Calculated properties

N2H4 on hydroxylated monoclinic HfO2(001) with 7.6 bridging OH per nm², undissociated, 0.95 molecules/nm²
functional: r2SCAN+rVV10
shortest bond from adsorbate N to surface Hf: 2.46 Å
minimum H-bond length, adsorbate N-H···O (H···acceptor distance): 1.81 Å
largest-magnitude change in N-N bond length on adsorption (signed): 0.011 Å
largest Δr(N–H) upon adsorption: 0.011 Å

diamond (carbon), fluorine substitutional, charge -1, C3v symmetry, atom: the defect's F, with 1 C as neighbours
functional: RPBE at r2SCAN's lattice
Einstein frequency along the stiffest axis (all other atoms fixed): 779 cm⁻¹

adsorbed NH3 on Mo(110) with preadsorbed I at 6.2 atoms/nm², slab cell with a surface area of 1.12 nm²
functional: rev-vdW-DF2
shortest N–Mo bond length between adsorbate and surface: 2.30 Å
internal N-H bond length of the adsorbate: 1.03 Å

amorphous SiO2 surface carrying 4.1 × 10¹⁴ OH/cm², band of the O-H stretch of hydrogen-bonded OH bonded to Si (the lower in wavenumber of 2 such; one mode per cell) at the reacting site after the step O-H* + O-Hf(OH)3* → (O)2Hf(OH)2* + H2O (earlier: HfCl4 binds at O-H and loses Cl as HCl, then H2O replaces the grafted group's Cl with OH, releasing HCl (three times)), 1.5 nm² per periodic cell
functional: rev-vdW-DF2
remark: not checked against measurements; one small patch, and a learned potential made the glass; the product may have lower forms
integrated IR absorption intensity per cell, polarised along the surface normal: 300 km/mol

In-Zn-O in the amorphous phase (In:Zn at. ratio 1:5), O atom (bonded to 4 Zn; 2.61 Å from the defect) at an O vacancy with one H 2.3 Å away (charge -1; as H on metal; the missing O was bonded to 1 In and 4 Zn; the metals nearest to the vacant site are Zn at 1.5 Å, Zn at 1.7 Å, Zn at 2.0 Å, Zn at 2.4 Å and In at 2.4 Å)
functional: HSE06 on r2SCAN geometries
remark: such values missed their lab check; a learned potential made the glass; it may ionize in a larger cell; metals trap two of the electrons, and in HSE06 such forms are almost never as stable as charge +1
electric quadrupole coupling constant C_Q of the O-17 nucleus: -2.96 MHz

amorphous In-Ga-Zn oxide (In:Ga:Zn = 5:1:3), O atom (bonded to 4 In; 2.97 Å from the defect) at interstitial H (charge +1; as a hydroxyl; nearest metals Zn at 2.6 Å, In at 2.6 Å, In at 2.7 Å, In at 2.7 Å and In at 2.8 Å)
functional: r2SCAN
remark: such values missed their lab check; a learned potential made the glass
electric quadrupole coupling constant C_Q of the O-17 nucleus: 1.74 MHz
electric field gradient asymmetry parameter: 0.18

splitting of surface-bound CH3CH into surface-bound CH3C and one hydrogen adatom on the nickel/silicon-terminated (010) face of NiSi (b the shortest axis, c the longest)
functional: harmonic transition-state theory on rev-vdW-DF2
remark: this method missed its lab check on barriers
log10 k_fwd (s⁻¹) at 200 °C: 5.5
log10 k_fwd (s⁻¹) at 300 °C: 6.8
log10 k_fwd (s⁻¹) at 400 °C: 7.8
log10 of the reverse rate constant in s⁻¹ at 300 °C, per site at unit coverages: 7.9

cubic Y2O3 (space group Ia-3), Al on Y's site next to a vacancy of O, in its lowest form at each charge
functional: HSE06
remark: its two charges lie on unlike sites or axes; not checked against measurements
double donor level (+2/+1) above E_v: 3.53 eV
pressure dependence of the (+2/+1) level above E_V, d(E_T − E_V)/dP: -13 meV/GPa
shift per unit pressure of the (+2/+1) trap depth measured from the conduction band edge, E_C − E_T: 42 meV/GPa

reaction MoBr4(g) + 3/2 Si2H6(g) → MoSi2(s) + SiBr4(g) + 9/2 H2(g)
functional: optB88-vdW//rev-vdW-DF2
remark: this method missed its lab check, putting depositions too far uphill
electronic energy change of the reaction, ΔE: -3.49 eV
Gibbs free energy of reaction at 200 °C and 1 bar partial pressure of each gas: -4.75 eV
Gibbs free energy of reaction at 300 °C and 1 bar partial pressure of each gas: -4.97 eV
Gibbs free energy of reaction at 400 °C and 1 bar partial pressure of each gas: -5.21 eV

CHC* dissociation to C2* + H* on the Ru/Si termination of CsCl-type RuSi(110), Si-precovered at 14.4 nm⁻², slab cell with a surface area of 0.97 nm²
functional: harmonic transition-state theory on optB88-vdW//rev-vdW-DF2
remark: the same calculation in rev-vdW-DF2 missed its lab check on clean surfaces' barriers; the surface itself rearranges; the barrier may be too high, as the path starts above the reactants' lowest state
log10 of the reverse rate constant in s⁻¹ at 300 °C, per site at unit coverages: 2.3

wurtzite beryllium monoxide, boron–fluorine complex (B_{Be}–F_{O}), charge +1, Cs symmetry, atom: the defect's B, with 3 O as neighbours
functional: RPBE at r2SCAN's lattice
Einstein frequency along the stiffest axis (all other atoms fixed): 783 cm⁻¹

wurtzite GaN (space group P63mc), Mn on Ga's site next to interstitial H, charge +1, spin 2, about Cs symmetry, nucleus: N with 4 Ga at 1.98 to 2.02 Å and 1 Mn at 2.43 Å, 2.43 Å from the atom with the most spin
functional: HSE06
smallest-magnitude principal value of the ¹⁴N hyperfine tensor: 5.42 MHz
intermediate-magnitude principal value of the ¹⁴N hyperfine tensor: 5.81 MHz
A(¹⁴N) principal value (largest in magnitude): 8.28 MHz
core-polarization correction to the ¹⁴N Fermi-contact hyperfine coupling: -0.70 MHz